Q: What does HSE06 + spin-orbit coupling give for conduction electrons in monoclinic ordered PbZr0.5Ti0.5O3 in Cm?
A: The Seebeck coefficient at 600 K (doping 1e+18 per cm³) is -590 μV/K, the Seebeck coefficient at 600 K (doping 1e+19 per cm³) is -393 μV/K, the Seebeck coefficient at 600 K (doping 1e+20 per cm³) is -206 μV/K and the Seebeck coefficient at 600 K (doping 1e+21 per cm³) is -73 μV/K.

Task: estimate the HSE06 + spin-orbit coupling result for conduction electrons in orthorhombic SrCaZnSbAs in Cmc21.
Answer: Seebeck coefficient at 600 K (doping 1e+18 per cm³) -478 μV/K, Seebeck coefficient at 600 K (doping 1e+19 per cm³) -284 μV/K and Seebeck coefficient at 600 K (doping 1e+20 per cm³) -115 μV/K

Task: estimate the HSE06 + spin-orbit coupling result for p-type carriers in rhombohedral RbScS2 in R-3m.
Answer: Seebeck coefficient at 600 K (doping 1e+18 per cm³) 634 μV/K, Seebeck coefficient at 600 K (doping 1e+19 per cm³) 437 μV/K, Seebeck coefficient at 600 K (doping 1e+20 per cm³) 247 μV/K and Seebeck coefficient at 600 K (doping 1e+21 per cm³) 80 μV/K

Q: What does r2SCAN + spin-orbit coupling give for conduction electrons in trigonal GaGeSb in P-3m1 (remark: The undoped crystal's own electrons and holes change the coefficient by 10 μV/K or more up to 10²⁰ per cm³ at 300 K, up to 10²⁰ at 600 K and up to 10²⁰ at 900 K, and the second set's often at heavier doping and lower temperature too. Those values, of which some even have their sign reversed, hang on the overlap, and on giving electrons and holes the same relaxation time. r2SCAN can close a real gap. HSE06 gives these bands no gap)?
A: The Seebeck coefficient at 600 K (doping 1e+18 per cm³) is 0 μV/K, the Seebeck coefficient at 600 K (doping 1e+19 per cm³) is -2 μV/K, the Seebeck coefficient at 600 K (doping 1e+20 per cm³) is -26 μV/K and the Seebeck coefficient at 600 K (doping 1e+21 per cm³) is -41 μV/K.

Task: estimate the r2SCAN + spin-orbit coupling result for conduction electrons in orthorhombic calcium indium sulfide in Cccm.
Answer: Seebeck coefficient at 600 K (doping 1e+18 per cm³) -647 μV/K, Seebeck coefficient at 600 K (doping 1e+19 per cm³) -450 μV/K, Seebeck coefficient at 600 K (doping 1e+20 per cm³) -258 μV/K and Seebeck coefficient at 600 K (doping 1e+21 per cm³) -84 μV/K

Q: What does r2SCAN + spin-orbit coupling give for conduction electrons in α-beryllium iodide?
A: The Seebeck coefficient at 600 K (doping 1e+18 per cm³) is -611 μV/K, the Seebeck coefficient at 600 K (doping 1e+19 per cm³) is -414 μV/K, the Seebeck coefficient at 600 K (doping 1e+20 per cm³) is -220 μV/K and the Seebeck coefficient at 600 K (doping 1e+21 per cm³) is -76 μV/K.

Task: estimate the r2SCAN + spin-orbit coupling result for conduction electrons in rhombohedral Bi2ZnPdO6 in R3 (remark: The undoped crystal's own electrons and holes change the coefficient by 10 μV/K or more up to 10¹⁹ per cm³ at 900 K, and the second set's often at heavier doping and lower temperature too. Those values hang on the gap, and on giving electrons and holes the same relaxation time. r2SCAN usually makes a gap too narrow. HSE06 gives these bands a gap of 1.74 eV).
Answer: Seebeck coefficient at 600 K (doping 1e+18 per cm³) -630 μV/K, Seebeck coefficient at 600 K (doping 1e+19 per cm³) -434 μV/K, Seebeck coefficient at 600 K (doping 1e+20 per cm³) -241 μV/K and Seebeck coefficient at 600 K (doping 1e+21 per cm³) -84 μV/K

Q: What does r2SCAN + spin-orbit coupling give for electrons in Na3SmBr6 in R-3 (remark: The electrons are so heavy that they may hop rather than move in bands, which the calculation assumes)?
A: The Seebeck coefficient at 600 K (doping 1e+18 per cm³) is -787 μV/K, the Seebeck coefficient at 600 K (doping 1e+19 per cm³) is -589 μV/K, the Seebeck coefficient at 600 K (doping 1e+20 per cm³) is -390 μV/K and the Seebeck coefficient at 600 K (doping 1e+21 per cm³) is -189 μV/K.

Q: What does r2SCAN + spin-orbit coupling give for electrons in ZrZn in Pm-3m (remark: The undoped crystal's own electrons and holes change the coefficient by 10 μV/K or more up to 10²⁰ per cm³ at 300 K, up to 10²¹ at 600 K and up to 10²¹ at 900 K, and the second set's often at heavier doping and lower temperature too. Those values, of which some even have their sign reversed, hang on the overlap, and on giving electrons and holes the same relaxation time. HSE06 gives these bands no gap)?
A: The Seebeck coefficient at 600 K (doping 1e+18 per cm³) is 13 μV/K, the Seebeck coefficient at 600 K (doping 1e+19 per cm³) is 13 μV/K, the Seebeck coefficient at 600 K (doping 1e+20 per cm³) is 6 μV/K and the Seebeck coefficient at 600 K (doping 1e+21 per cm³) is -50 μV/K.

Q: What does r2SCAN + spin-orbit coupling give for holes in Ru2SbAs3 in Pm (remark: The undoped crystal's own electrons and holes change the coefficient by 10 μV/K or more up to 10¹⁹ per cm³ at 600 K and up to 10²⁰ at 900 K, and the second set's often at heavier doping and lower temperature too. Those values hang on the gap, and on giving electrons and holes the same relaxation time. r2SCAN usually makes a gap too narrow. HSE06 gives these bands a gap of 0.64 eV)?
A: The Seebeck coefficient at 600 K (doping 1e+18 per cm³) is 108 μV/K, the Seebeck coefficient at 600 K (doping 1e+19 per cm³) is 301 μV/K, the Seebeck coefficient at 600 K (doping 1e+20 per cm³) is 273 μV/K and the Seebeck coefficient at 600 K (doping 1e+21 per cm³) is 120 μV/K.

Q: What does r2SCAN + spin-orbit coupling give for conduction electrons in trigonal YbZn2Sb2 in P-3m1 (remark: The undoped crystal's own electrons and holes change the coefficient by 10 μV/K or more up to 10²⁰ per cm³ at 300 K, up to 10²¹ at 600 K and up to 10²¹ at 900 K, and the second set's often at heavier doping and lower temperature too. Those values hang on the overlap, and on giving electrons and holes the same relaxation time. r2SCAN can close a real gap)?
A: The Seebeck coefficient at 600 K (doping 1e+18 per cm³) is -63 μV/K, the Seebeck coefficient at 600 K (doping 1e+19 per cm³) is -63 μV/K, the Seebeck coefficient at 600 K (doping 1e+20 per cm³) is -62 μV/K and the Seebeck coefficient at 600 K (doping 1e+21 per cm³) is -53 μV/K.

Q: What does r2SCAN + spin-orbit coupling give for p-type carriers in monoclinic Mg3PtO2(BO3)2 in C2/m?
A: The Seebeck coefficient at 600 K (doping 1e+18 per cm³) is 757 μV/K, the Seebeck coefficient at 600 K (doping 1e+19 per cm³) is 559 μV/K, the Seebeck coefficient at 600 K (doping 1e+20 per cm³) is 362 μV/K and the Seebeck coefficient at 600 K (doping 1e+21 per cm³) is 172 μV/K.

Task: estimate the HSE06 + spin-orbit coupling result for p-type carriers in monoclinic Sn3Se2S2 in C2/m.
Answer: Seebeck coefficient at 600 K (doping 1e+18 per cm³) 608 μV/K, Seebeck coefficient at 600 K (doping 1e+19 per cm³) 411 μV/K, Seebeck coefficient at 600 K (doping 1e+20 per cm³) 216 μV/K and Seebeck coefficient at 600 K (doping 1e+21 per cm³) 64 μV/K

Q: What does HSE06 + spin-orbit coupling give for electrons in Ag2ZnSiSe4 in I-4?
A: The Seebeck coefficient at 600 K (doping 1e+18 per cm³) is -345 μV/K, the Seebeck coefficient at 600 K (doping 1e+19 per cm³) is -162 μV/K and the Seebeck coefficient at 600 K (doping 1e+20 per cm³) is -50 μV/K.

Task: estimate the HSE06 + spin-orbit coupling result for electrons in SrCaCr2O8 in I-4m2.
Answer: Seebeck coefficient at 600 K (doping 1e+18 per cm³) -625 μV/K, Seebeck coefficient at 600 K (doping 1e+19 per cm³) -427 μV/K, Seebeck coefficient at 600 K (doping 1e+20 per cm³) -235 μV/K and Seebeck coefficient at 600 K (doping 1e+21 per cm³) -82 μV/K

Task: estimate the HSE06 + spin-orbit coupling result for conduction electrons in chalcopyrite silver aluminium sulfide.
Answer: Seebeck coefficient at 600 K (doping 1e+18 per cm³) -401 μV/K, Seebeck coefficient at 600 K (doping 1e+19 per cm³) -211 μV/K and Seebeck coefficient at 600 K (doping 1e+20 per cm³) -70 μV/K

Q: What does r2SCAN + spin-orbit coupling give for holes in SrAl2(PO4)2F2 in P212121 (remark: The holes are so heavy that they may hop rather than move in bands, which the calculation assumes)?
A: The Seebeck coefficient at 600 K (doping 1e+18 per cm³) is 809 μV/K, the Seebeck coefficient at 600 K (doping 1e+19 per cm³) is 611 μV/K, the Seebeck coefficient at 600 K (doping 1e+20 per cm³) is 413 μV/K and the Seebeck coefficient at 600 K (doping 1e+21 per cm³) is 216 μV/K.

Task: estimate the HSE06 + spin-orbit coupling result for conduction electrons in rhombohedral ordered Ga0.5Al1.5O3 in R-3.
Answer: Seebeck coefficient at 600 K (doping 1e+18 per cm³) -459 μV/K, Seebeck coefficient at 600 K (doping 1e+19 per cm³) -264 μV/K and Seebeck coefficient at 600 K (doping 1e+20 per cm³) -100 μV/K

Q: What does HSE06 + spin-orbit coupling give for p-type carriers in monoclinic Ba2Sn3O8 in C2/m?
A: The Seebeck coefficient at 600 K (doping 1e+18 per cm³) is 719 μV/K, the Seebeck coefficient at 600 K (doping 1e+19 per cm³) is 521 μV/K, the Seebeck coefficient at 600 K (doping 1e+20 per cm³) is 323 μV/K and the Seebeck coefficient at 600 K (doping 1e+21 per cm³) is 133 μV/K.

Task: estimate the HSE06 + spin-orbit coupling result for electrons in AgNbS3 in Cmcm.
Answer: Seebeck coefficient at 600 K (doping 1e+18 per cm³) -39 μV/K, Seebeck coefficient at 600 K (doping 1e+19 per cm³) -274 μV/K, Seebeck coefficient at 600 K (doping 1e+20 per cm³) -140 μV/K and Seebeck coefficient at 600 K (doping 1e+21 per cm³) -58 μV/K

Q: What does r2SCAN + spin-orbit coupling give for p-type carriers in tetragonal Ba2MgF6 in I4/mmm (remark: The holes are so heavy that they may hop rather than move in bands, which the calculation assumes)?
A: The Seebeck coefficient at 600 K (doping 1e+18 per cm³) is 867 μV/K, the Seebeck coefficient at 600 K (doping 1e+19 per cm³) is 669 μV/K, the Seebeck coefficient at 600 K (doping 1e+20 per cm³) is 470 μV/K and the Seebeck coefficient at 600 K (doping 1e+21 per cm³) is 271 μV/K.

Q: What does r2SCAN + spin-orbit coupling give for holes in LaAsO3 in P21/m?
A: The Seebeck coefficient at 600 K (doping 1e+18 per cm³) is 702 μV/K, the Seebeck coefficient at 600 K (doping 1e+19 per cm³) is 504 μV/K, the Seebeck coefficient at 600 K (doping 1e+20 per cm³) is 309 μV/K and the Seebeck coefficient at 600 K (doping 1e+21 per cm³) is 139 μV/K.

Q: What does HSE06 give for p-type carriers in orthorhombic yttrium molybdate in Pba2 (remark: The holes are so heavy that they may hop rather than move in bands, which the calculation assumes)?
A: The Seebeck coefficient at 600 K (doping 1e+18 per cm³) is 863 μV/K, the Seebeck coefficient at 600 K (doping 1e+19 per cm³) is 665 μV/K, the Seebeck coefficient at 600 K (doping 1e+20 per cm³) is 466 μV/K and the Seebeck coefficient at 600 K (doping 1e+21 per cm³) is 267 μV/K.

Q: What does r2SCAN + spin-orbit coupling give for electrons in Ag2In2SiS6 in Cc?
A: The Seebeck coefficient at 600 K (doping 1e+18 per cm³) is -407 μV/K, the Seebeck coefficient at 600 K (doping 1e+19 per cm³) is -217 μV/K and the Seebeck coefficient at 600 K (doping 1e+20 per cm³) is -76 μV/K.